First-principles data

AM05 run on Hf2ZrTiO8 (P-42m) (remark: doubtful: it includes the strain energy of another functional's geometry) finished: energy of mixing ΔE_mix (reference states: HfZrO4 and HfTiO4, both in space group Pban) = -8.455 meV atom⁻¹